DFT results

Calculations on Ba2GaSi (Amm2) with DFT-HSE06 yield a calculated band gap of 0.0 eV.
With DFT-r2SCAN, we obtain for Ag5Pd (R32) a density of electronic states g(E) within roughly 0.2 eV on either side of the Fermi level of 0.265 states/eV per atom.
With rVV10, we obtain for PtPdSe4 (C2/m) ((100) in-plane biaxial strain of -0.75%) (remark: without LO-TO splitting) a highest-frequency Γ mode without LO–TO splitting of 214 cm⁻¹.
With r2SCAN+D3(BJ), we obtain for Ca2Al2Se5 (P-3m1) a volume per atom of 26 Å³ per atom.
Calculations on ordered SrTe0.25Se0.75 (P4/mmm) with DFT-PBEsol yield a total (electronic + ionic) dielectric constant of 12.
Calculations on AlB2N3 (P3m1) with G0W0+BSE yield a refractive index at 589 nm including excitonic effects of 2.196.
With SCAN, we obtain for LiAgPb2Br6 (R3) an average electron effective mass of 1.09 m_0.
Calculations on Hf3TaCN3 (Pm-3m) with SOGGA (remark: without LO-TO splitting) yield a highest-frequency Γ mode without LO–TO splitting of 613 cm⁻¹.